Simulation summary

| Formula | Symmetry | Case | Method | Remark | Result |
|---|---|---|---|---|---|
| Au2Ga2S3Se | C2 | on the lattice of Ag2Ga2S3Se | HISS | - | calculated E<sub>g</sub> (direct) 2.052 eV |
| Os4Si3Ge | R3 | on the lattice of V4Si3Ge | MS-PBEl | - | calculated VBM–CBM gap 0.46 eV |
| ZrTiN2 | P-3m1 | - | r2SCAN-L | - | cell volume per atom 10.9 A^3/atom |
| HfMoN<sub>2</sub> | Pnnm | - | optB88-vdW | - | D(E) averaged from about 0.2 eV below to about 0.2 eV above E<sub>F</sub> 0.420 states/eV per atom |
| Mg<sub>2</sub>CaBN<sub>3</sub> | P6<sub>3</sub>/mmc | - | DFT (PBEsol) | - | lowest ω<sub>opt</sub>(Γ) (< 0 if imaginary) 44.07 1/cm |
| CaMgS<sub>2</sub> | P4/mmm | - | DFT (r2SCAN) | - | formation energy -1.99 eV atom⁻¹ |
| Sn5Pb2Si3 | R3m | on the lattice of Sn5Ge2Si3 | optB88-vdW | - | D(E) averaged from about 0.2 eV below to about 0.2 eV above E<sub>F</sub> 0.219 states/eV per atom |
| InGaAsSb | Pmm2 | - | DFT-LDA | - | cell volume per atom 28.0 A^3/atom |
| Al<sub>4</sub>Se<sub>4</sub>BrClI<sub>2</sub> | P1 | - | evGW0@PBEsol | - | calculated E<sub>g</sub> (direct) 3.677 eV |
| Si<sub>7</sub>C | P-4m2 | (110) biaxial strain, ε = -1.6% | LAK | - | E<sub>strained</sub> − E<sub>unstrained</sub> 6.643 meV atom⁻¹; mean in-plane stress σ<sub>∥</sub> (positive = tensile) -3.807 GPa |
| ε-InSe | - | shear strain of +3.38% between the [1-100] and [0001] directions | DFT-LDA | - | lowest ω<sub>opt</sub>(Γ) (< 0 if imaginary) 15.53 1/cm |
| HfSiC<sub>2</sub> | P3m1 | +0.5% [0001] uniaxial strain | DFT (r2SCAN) | - | calculated E<sub>g</sub> (direct) 1.592 eV |
| Ba<sub>4</sub>SiGeO<sub>8</sub> | Pmn2<sub>1</sub> | pressure: 4 GPa | r2SCAN+D3(BJ) | - | cell volume per atom 15.5 A^3/atom |
| AuBC4N4 | P-43m | - | OFR2 | doubtful | effective mass of electrons 2.35 m₀ |
| BaIr | R-3m | pressure: 4 GPa | DFT (r2SCAN) | - | mean Fermi velocity ⟨v<sub>F</sub>⟩ 2.713 10⁵ m/s; largest local magnetic moment (spin contribution) 0.000 μ_B |
| NaSrSeCl | R3m | - | DFT (PBEsol) | - | formation energy -1.85 eV atom⁻¹ |